r²SCANh predicts that SrZnC2N4 (I41/acd, No. 142) has a net moment of 0.00 μB/atom.
Boltzmann equation in PET-MAD, on a structure that the potential relaxed and DFT didn't predicts that VSrNaSiO6 (F-43m, No. 216) (temperature: 300, grain: 20) has a share of the lattice thermal conductivity that is tunnelling between modes at 300 K by the Boltzmann equation in a learned potential of 16.25 %, a share of the heat-carrying phonons' scattering that is by four-phonon collisions at 300 K by the Boltzmann equation in a learned potential of 13.1 %, a free path beyond which half of the heat is carried at 300 K by the Boltzmann equation in a learned potential of 6.2 nm, a lattice thermal conductivity along a at 300 K by the Boltzmann equation in a learned potential of 6.18 W/(m K), a lattice thermal conductivity along b at 300 K by the Boltzmann equation in a learned potential of 6.18 W/(m K) and a lattice thermal conductivity along c at 300 K by the Boltzmann equation in a learned potential of 6.18 W/(m K).
Boltzmann equation in r²SCAN, with S's mass set to 127.6 predicts that Cu2ZnSiTeS3 (Cm) (temperature: 300, mass of: S, mass: 127.6) has a share of the lattice thermal conductivity that is tunnelling between modes at 300 K by the Boltzmann equation in r2SCAN, with one element's mass changed of 2.19 %, a share of the heat-carrying phonons' scattering that is by four-phonon collisions at 300 K by the Boltzmann equation in r2SCAN, with one element's mass changed of 11.9 %, a free path beyond which half of the heat is carried at 300 K by the Boltzmann equation in r2SCAN, with one element's mass changed of 85.1 nm, a lattice thermal conductivity along a at 300 K by the Boltzmann equation in r2SCAN, with one element's mass changed of 5.82 W/(m K), a lattice thermal conductivity along b at 300 K by the Boltzmann equation in r2SCAN, with one element's mass changed of 4.52 W/(m K) and a lattice thermal conductivity along c at 300 K by the Boltzmann equation in r2SCAN, with one element's mass changed of 5.15 W/(m K).
r2SCAN meta-GGA gives ScYTe2Se2 (P21, No. 4) a bulk modulus of 42 GPa.
r²SCAN+rVV10 predicts that SiO4S (Pnma, No. 62) has an energy of formation of -1.97 eV/atom.
HSE06 hybrid DFT predicts that AgZnAuSiTe4 (I-4) has an energy of formation of -0.26 eV/atom.
r2SCAN meta-GGA gives ilmenite-type SnZnO3 a bulk modulus of 170 GPa.
r²SCAN, with independent particles predicts that W12Si23Bi4As (P4/nmm, No. 129) (gap: HSE06, wavelength: 365, period: 100, width: 30, height: 200) has a film's refractive index n at 365 nm of 3.87 and a film's extinction coefficient k at 365 nm of 2.38.